Computed values

formula; system; method; remark; result
short-circuited IrAl(001)/Ga₀.₆₇Sc₀.₃₃N(0001)/IrAl(001) capacitor with a wurtzite film and Al-terminated electrodes; 8 cation planes thick, ordered alloy with zigzag chains of the rarer cation, CsCl-type IrAl strained to fit the film, abrupt single-domain model, at the interface that the polarization points toward; r2SCAN+rVV10; not checked against measurements; "interplanar distance from the film's interfacial cation layer to the nearest electrode plane 2.68 angstrom; buckling of the interfacial electrode plane 0.15 angstrom; total Bader charge in the interface-side half of the electrode slab 0.78 e/nm²; avg. Bader charge, outermost film N -1.66 e; max. height of film N above the film's terminating cation layer -0.54 angstrom"
short-circuited IrO₂(100)/Hf₀.₅Zr₀.₅O₂(001)/IrO₂(100) capacitor with a polar Pca2_1 film and O-terminated electrodes; 8 cation planes thick, ordered alloy, rutile IrO2 strained to fit the film, abrupt single-domain model, polarization counted from cubic fluorite, with 1 O removed for each outermost cation at its top interface, polarized toward the top interface, at the interface that the polarization points away from; r2SCAN+rVV10; "not checked against measurements; some inner layers became tetragonal or distorted; an electrode reconstructed; the film reconstructed here"; "interplanar distance from the film's interfacial cation layer to the nearest electrode plane 1.70 angstrom; buckling of the interfacial electrode plane 0.35 angstrom; total Bader charge in the interface-side half of the electrode slab -0.89 e/nm²; avg. Bader charge, outermost film O -1.09 e; max. height of film O above the film's terminating cation layer 1.48 angstrom"
W/o-Hf₀.₅Zr₀.₅O₂/W stack in short circuit ((001)-oriented Pca2_1 film, (110)-oriented metal); 8 cation planes thick, ordered alloy, bcc W strained to fit the film, abrupt single-domain model, polarization counted from cubic fluorite, with Mo in place of all the outermost cations and 1 O added for each outermost cation at its top interface, polarized toward the top interface, at the interface that the polarization points toward; r2SCAN+rVV10; "not checked against measurements; the film reconstructed here"; "interplanar distance from the film's interfacial cation layer to the nearest electrode plane 2.68 angstrom; buckling of the interfacial electrode plane 0.31 angstrom; total Bader charge in the interface-side half of the electrode slab 7.82 e/nm²; avg. Bader charge, outermost film O -1.05 e; max. height of film O above the film's terminating cation layer 1.51 angstrom"
wurtzite Al₀.₈₆Sc₀.₁₄N(0001) sandwiched between short-circuited Ti(0001) electrodes; 8 cation planes thick, ordered alloy with zigzag chains of the rarer cation, hcp Ti strained to fit the film, single domain, at the interface that the polarization points away from; r2SCAN+rVV10; "not checked against measurements; an interface reacted"; "interplanar distance from the film's interfacial cation layer to the nearest electrode plane 2.30 angstrom; buckling of the interfacial electrode plane 0.44 angstrom; total Bader charge in the interface-side half of the electrode slab 12.33 e/nm²; avg. Bader charge, outermost film N -2.16 e; max. height of film N above the film's terminating cation layer 3.59 angstrom"
Mo/o-HfO₂/Mo stack in short circuit ((001)-oriented Pca2_1 film, (110)-oriented metal); 8 cation planes thick, bcc Mo strained to fit the film, abrupt single-domain model, polarization counted from cubic fluorite, with 1 O removed for each outermost cation at its top interface, polarized toward the top interface, at the interface that the polarization points toward; r2SCAN+rVV10; "not checked against measurements; the film reconstructed here"; "interplanar distance from the film's interfacial cation layer to the nearest electrode plane 2.38 angstrom; buckling of the interfacial electrode plane 0.28 angstrom; total Bader charge in the interface-side half of the electrode slab -4.75 e/nm²"
Ru/o-HfO₂/Ru stack in short circuit ((111)-oriented Pca2_1 film, (0001)-oriented metal); 8 cation planes thick, hcp Ru strained to fit the film, abrupt single-domain model, polarization counted from cubic fluorite, at the interface that the polarization points toward; r2SCAN+rVV10; not checked against measurements; "interplanar distance from the film's interfacial cation layer to the nearest electrode plane 2.80 angstrom; buckling of the interfacial electrode plane 0.16 angstrom; total Bader charge in the interface-side half of the electrode slab -0.78 e/nm²; avg. Bader charge, outermost film O -1.27 e; max. height of film O above the film's terminating cation layer 0.79 angstrom"
polar orthorhombic Hf₀.₅Zr₀.₅O₂(111) thin film (space group Pca2_1) with iridium (111) top and bottom electrodes shorted together; 6 cation planes thick, ordered alloy, fcc Ir strained to fit the film, abrupt single-domain model, polarization counted from cubic fluorite, with 1/2 O removed and 1/2 F added for each outermost cation at its top interface, polarized away from the top interface, at the interface that the polarization points away from; r2SCAN+rVV10; not checked against measurements; "interplanar distance from the film's interfacial cation layer to the nearest electrode plane 2.95 angstrom; buckling of the interfacial electrode plane 0.19 angstrom; total Bader charge in the interface-side half of the electrode slab -0.94 e/nm²; avg. Bader charge, outermost film F -0.79 e; avg. Bader charge, outermost film O -1.23 e; max. height of film F above the film's terminating cation layer 0.94 angstrom"
wurtzite Zn₀.₆₇Mg₀.₃₃O(0001) capacitor with short-circuited Ta(110) electrodes; 8 cation planes thick, ordered alloy with zigzag chains of the rarer cation, bcc Ta strained to fit the film, single domain, at the interface that the polarization points away from; r2SCAN+rVV10; "not checked against measurements; an interface reacted"; "interplanar distance from the film's interfacial cation layer to the nearest electrode plane 2.41 angstrom; buckling of the interfacial electrode plane 0.31 angstrom; total Bader charge in the interface-side half of the electrode slab 9.20 e/nm²; avg. Bader charge, outermost film O -1.37 e; max. height of film O above the film's terminating cation layer 2.68 angstrom"